Computed values

GGA-PBEsol run on Pt at the coincidence interface of Ru(0001) with β-Si3N4(0001), 1.58 nm² of interface per solute atom, surface cell ratio 25:3, relative rotation 30°, residual Si3N4 strain 2.6% / 2.6% (remark: the same calculation in r2SCAN missed its lab check; an idealized interface, with no sites tried inside the Si3N4; the fracture surfaces are metastable) finished: change in Griffith work of interfacial separation per solute atom (Rice-Wang, negative if embrittling), solute on the ruthenium fracture surface = -0.08 eV